- trigonal Ag2CrS2F in P-3m1, trigonal: r2SCAN DOS effective mass m_d* of the conduction band 0.36 m₀, effective conduction band density of states (300 K) 5.3e+18 per cm³, CB1–CB2 separation within the CBM spin channel 0.64 eV, effective mass of a hole (m*_h) 3.9 m₀, m_dh* 6.0 m₀, effective density of states at the valence band edge at 300 K 3.7e+20 per cm³
- rhombohedral strontium magnesium palladium oxide Sr3MgPdO6 in R-3c, rhombohedral: r2SCAN DOS effective mass m_d* of the conduction band 21 m₀, effective conduction band density of states (300 K) 2.5e+21 per cm³, energy difference between the first and second conduction bands 0.00 eV, effective mass of a hole (m*_h) 3.1 m₀, m_dh* 6.7 m₀, effective density of states at the valence band edge at 300 K 4.4e+20 per cm³
- triclinic Zr2ON2 in P1, triclinic: r2SCAN DOS effective mass m_d* of the conduction band 0.71 m₀, effective conduction band density of states (300 K) 1.5e+19 per cm³, energy difference between the first and second conduction bands 0.63 eV, effective mass of a hole (m*_h) 1.7 m₀, m_dh* 2.7 m₀, effective density of states at the valence band edge at 300 K 1.1e+20 per cm³
- triclinic C30H28N4 in P-1, triclinic: r²SCAN+rVV10 DOS effective mass m_d* of the conduction band 3.7 m₀, effective conduction band density of states (300 K) 1.8e+20 per cm³, energy difference between the first and second conduction bands 0.01 eV, effective mass of a hole (m*_h) 5.5 m₀, m_dh* 6.1 m₀, effective density of states at the valence band edge at 300 K 3.8e+20 per cm³
- monoclinic K2Mg(NH2)4 in P21/c, monoclinic: r2SCAN DOS effective mass m_d* of the conduction band 0.47 m₀, effective conduction band density of states (300 K) 8e+18 per cm³, energy difference between the first and second conduction bands 0.88 eV, effective mass of a hole (m*_h) 9.8 m₀, m_dh* 13 m₀, effective density of states at the valence band edge at 300 K 1.2e+21 per cm³
- monoclinic lithium zirconium vanadium sulfide Li3ZrV2S6 in C2/m, monoclinic: r2SCAN DOS effective mass m_d* of the conduction band 13 m₀, effective conduction band density of states (300 K) 1.1e+21 per cm³, CB1–CB2 separation within the CBM spin channel 0.64 eV, effective mass of a hole (m*_h) 2.7 m₀, m_dh* 2.6 m₀, effective density of states at the valence band edge at 300 K 1.1e+20 per cm³
- monoclinic strontium vanadium oxide SrV2O6 in C2/m, monoclinic: r2SCAN DOS effective mass m_d* of the conduction band 18 m₀, effective conduction band density of states (300 K) 2e+21 per cm³, energy difference between the first and second conduction bands 0.00 eV, effective mass of a hole (m*_h) 8.0 m₀, m_dh* 18 m₀, effective density of states at the valence band edge at 300 K 1.9e+21 per cm³
- Tl3Ce3US8 in R-3m: r²SCAN+rVV10 DOS effective mass m_d* of the conduction band 6.5 m₀, effective conduction band density of states (300 K) 4.2e+20 per cm³, CB1–CB2 separation within the CBM spin channel 0.19 eV, exchange splitting between the conduction band minima of the two spin channels 0.76 eV, m_dh* 15 m₀, effective density of states at the valence band edge at 300 K 1.5e+21 per cm³
- CdRh2S4 in Fd-3m: r2SCAN DOS effective mass m_d* of the conduction band 1.2 m₀, effective conduction band density of states (300 K) 3.1e+19 per cm³, energy difference between the first and second conduction bands 0.00 eV, effective mass of a hole (m*_h) 1.9 m₀, m_dh* 8.7 m₀, effective density of states at the valence band edge at 300 K 6.4e+20 per cm³
- monoclinic sodium lead technetium fluoride Na2PbTcF8 in P2/m, monoclinic: r2SCAN DOS effective mass m_d* of the conduction band 28 m₀, effective conduction band density of states (300 K) 3.8e+21 per cm³, CB1–CB2 separation within the CBM spin channel 0.13 eV, effective mass of a hole (m*_h) 6.0 m₀, m_dh* 8.7 m₀, effective density of states at the valence band edge at 300 K 6.4e+20 per cm³
- monoclinic CoSn(PO4)2 in P21/m, monoclinic: r²SCAN+U DOS effective mass m_d* of the conduction band 0.64 m₀, effective conduction band density of states (300 K) 1.3e+19 per cm³, CB1–CB2 separation within the CBM spin channel 0.70 eV, effective mass of a hole (m*_h) 10 m₀, m_dh* 6.7 m₀, effective density of states at the valence band edge at 300 K 4.4e+20 per cm³
- K2BiInS4 in P2/m: r²SCAN+rVV10 DOS effective mass m_d* of the conduction band 0.32 m₀, effective conduction band density of states (300 K) 4.5e+18 per cm³, energy difference between the first and second conduction bands 0.52 eV, effective mass of a hole (m*_h) 1.4 m₀, m_dh* 3.4 m₀, effective density of states at the valence band edge at 300 K 1.6e+20 per cm³
- tetragonal strontium cobalt indium germanide SrCo4In2Ge4 in I-42m, tetragonal: r2SCAN DOS effective mass m_d* of the conduction band 8.8 m₀, effective conduction band density of states (300 K) 6.6e+20 per cm³, energy difference between the first and second conduction bands 0.00 eV, effective mass of a hole (m*_h) 1.0 m₀, m_dh* 2.7 m₀, effective density of states at the valence band edge at 300 K 1.1e+20 per cm³
- RbAg2BrCl2 in P21/m: r²SCAN+rVV10 DOS effective mass m_d* of the conduction band 0.49 m₀, effective conduction band density of states (300 K) 8.6e+18 per cm³, energy difference between the first and second conduction bands 2.60 eV, effective mass of a hole (m*_h) 5.7 m₀, m_dh* 11 m₀, effective density of states at the valence band edge at 300 K 8.9e+20 per cm³
- Cs2NaV3F12 in R-3: r²SCAN+U DOS effective mass m_d* of the conduction band 20 m₀, effective conduction band density of states (300 K) 2.2e+21 per cm³, CB1–CB2 separation within the CBM spin channel 0.01 eV, exchange splitting between the conduction band minima of the two spin channels 1.22 eV, m_dh* 26 m₀, effective density of states at the valence band edge at 300 K 3.3e+21 per cm³
- monoclinic sodium praseodymium actinium telluride Na3PrAc2Te6 in C2/m, monoclinic: r²SCAN+rVV10 DOS effective mass m_d* of the conduction band 1.0 m₀, effective conduction band density of states (300 K) 2.6e+19 per cm³, energy difference between the first and second conduction bands 0.34 eV, effective mass of a hole (m*_h) 0.92 m₀, m_dh* 2.2 m₀, effective density of states at the valence band edge at 300 K 8.1e+19 per cm³
- C5H5Br3GaN in P21/c: r²SCAN+rVV10 DOS effective mass m_d* of the conduction band 7.5 m₀, effective conduction band density of states (300 K) 5.1e+20 per cm³, energy difference between the first and second conduction bands 0.00 eV, effective mass of a hole (m*_h) 9.4 m₀, m_dh* 13 m₀, effective density of states at the valence band edge at 300 K 1.1e+21 per cm³
- trigonal lanthanum titanium niobium oxide LaTiNbO6 in P-31c, trigonal: r2SCAN DOS effective mass m_d* of the conduction band 13 m₀, effective conduction band density of states (300 K) 1.2e+21 per cm³, energy difference between the first and second conduction bands 0.00 eV, effective mass of a hole (m*_h) 1.8 m₀, m_dh* 3.1 m₀, effective density of states at the valence band edge at 300 K 1.4e+20 per cm³
- orthorhombic cesium zinc selenide Cs2ZnSe2 in Ibam, orthorhombic: r²SCAN+rVV10 DOS effective mass m_d* of the conduction band 0.26 m₀, effective conduction band density of states (300 K) 3.3e+18 per cm³, energy difference between the first and second conduction bands 1.07 eV, effective mass of a hole (m*_h) 2.1 m₀, m_dh* 4.9 m₀, effective density of states at the valence band edge at 300 K 2.8e+20 per cm³
- cubic Na3Mg(CO3)2Cl in Fd-3, cubic: r2SCAN DOS effective mass m_d* of the conduction band 0.59 m₀, effective conduction band density of states (300 K) 1.1e+19 per cm³, energy difference between the first and second conduction bands 0.84 eV, effective mass of a hole (m*_h) 16 m₀, m_dh* 24 m₀, effective density of states at the valence band edge at 300 K 2.9e+21 per cm³
- hexagonal Sr3Ta6Si4O26 in P-62m, hexagonal: r2SCAN DOS effective mass m_d* of the conduction band 4.0 m₀, effective conduction band density of states (300 K) 2e+20 per cm³, energy difference between the first and second conduction bands 0.26 eV, effective mass of a hole (m*_h) 13 m₀, m_dh* 17 m₀, effective density of states at the valence band edge at 300 K 1.8e+21 per cm³
- trigonal CdGaIO6 in P-31c, trigonal: r2SCAN DOS effective mass m_d* of the conduction band 0.32 m₀, effective conduction band density of states (300 K) 4.5e+18 per cm³, energy difference between the first and second conduction bands 1.34 eV, effective mass of a hole (m*_h) 4.6 m₀, m_dh* 13 m₀, effective density of states at the valence band edge at 300 K 1.2e+21 per cm³
- LaMgInSe3 in Cmcm: r²SCAN+rVV10 DOS effective mass m_d* of the conduction band 0.88 m₀, effective conduction band density of states (300 K) 2.1e+19 per cm³, energy difference between the first and second conduction bands 0.23 eV, effective mass of a hole (m*_h) 0.69 m₀, m_dh* 0.74 m₀, effective density of states at the valence band edge at 300 K 1.6e+19 per cm³
- K2LiCrBr6 in P-3m1: r²SCAN+U+rVV10 DOS effective mass m_d* of the conduction band 5.4 m₀, effective conduction band density of states (300 K) 3.1e+20 per cm³, CB1–CB2 separation within the CBM spin channel 0.12 eV, effective mass of a hole (m*_h) 1.3 m₀, m_dh* 1.3 m₀, effective density of states at the valence band edge at 300 K 3.7e+19 per cm³
- rhombohedral sodium uranium sulfide Na7US6 in R3, rhombohedral: r2SCAN DOS effective mass m_d* of the conduction band 11 m₀, effective conduction band density of states (300 K) 9.3e+20 per cm³, CB1–CB2 separation within the CBM spin channel 0.07 eV, m_dh* 22 m₀, effective density of states at the valence band edge at 300 K 2.6e+21 per cm³, energy separation to the next valence band of the same spin 0.41 eV
- CsLi2(NH2)3 in Cmcm: r²SCAN+rVV10 DOS effective mass m_d* of the conduction band 0.48 m₀, effective conduction band density of states (300 K) 8.2e+18 per cm³, energy difference between the first and second conduction bands 0.93 eV, effective mass of a hole (m*_h) 1.6 m₀, m_dh* 2.3 m₀, effective density of states at the valence band edge at 300 K 8.8e+19 per cm³
- triclinic KV4(P4O13)(PO4)(P2O7) in P-1, triclinic: r²SCAN+U DOS effective mass m_d* of the conduction band 18 m₀, effective conduction band density of states (300 K) 1.9e+21 per cm³, CB1–CB2 separation within the CBM spin channel 0.06 eV, effective mass of a hole (m*_h) 45 m₀, m_dh* 14 m₀, effective density of states at the valence band edge at 300 K 1.3e+21 per cm³
- monoclinic TaOI2Cl in C2/m, monoclinic: r²SCAN+rVV10 DOS effective mass m_d* of the conduction band 5.7 m₀, effective conduction band density of states (300 K) 3.4e+20 per cm³, energy difference between the first and second conduction bands 0.17 eV, effective mass of a hole (m*_h) 1.0 m₀, m_dh* 1.7 m₀, effective density of states at the valence band edge at 300 K 5.5e+19 per cm³
- monoclinic mercury zinc telluride HgZnTe2 in Cm, monoclinic: r²SCAN+rVV10 DOS effective mass m_d* of the conduction band 0.051 m₀, effective conduction band density of states (300 K) 2.9e+17 per cm³, energy difference between the first and second conduction bands 0.74 eV, effective mass of a hole (m*_h) 0.36 m₀, m_dh* 0.60 m₀, effective density of states at the valence band edge at 300 K 1.2e+19 per cm³
- monoclinic rubidium copper chloride RbCuCl4 in C2/c, monoclinic: r²SCAN+rVV10 DOS effective mass m_d* of the conduction band 7.6 m₀, effective conduction band density of states (300 K) 5.3e+20 per cm³, energy difference between the first and second conduction bands 0.05 eV, effective mass of a hole (m*_h) 9.2 m₀, m_dh* 11 m₀, effective density of states at the valence band edge at 300 K 9.3e+20 per cm³
- tetragonal LaYO2Br2 in P4mm, tetragonal: r²SCAN+rVV10 DOS effective mass m_d* of the conduction band 1.2 m₀, effective conduction band density of states (300 K) 3.3e+19 per cm³, energy difference between the first and second conduction bands 0.38 eV, effective mass of a hole (m*_h) 1.9 m₀, m_dh* 4.8 m₀, effective density of states at the valence band edge at 300 K 2.7e+20 per cm³
- tetragonal sodium calcium europium fluoride NaCa2EuF8 in I4/mmm, tetragonal: r2SCAN DOS effective mass m_d* of the conduction band 16 m₀, effective conduction band density of states (300 K) 1.6e+21 per cm³, exchange splitting between the conduction band minima of the two spin channels 3.80 eV, m_dh* 37 m₀, effective density of states at the valence band edge at 300 K 5.5e+21 per cm³, energy separation to the next valence band of the same spin 0.00 eV